crystal & symmetry & theory & remark & result \\
\hline
VS2 & Pa-3 & LDA & doubtful: this method may have relaxed the cell to another structure than the given one & B0 136 GPa \\
CoC6N6H3 (hydrogen hexacyanocobaltate(III)) & P-31m, #162 & HSE06 & - & volume per atom 12.7 Å³ per atom \\
RhSn2 & Fm-3m & PET-MAD-S 1.6 (machine-learned potential) & - & heat of formation -0.41 eV atom⁻¹ \\
Mo2FePt9 & P4/mmm, #123 & HSE06 & - & density of states within about 0.4 eV of the Fermi energy 0.545 states/eV per atom; near-EF spin polarization 23.82 %; maximum spin magnetic moment on a single atom 3.798 μB \\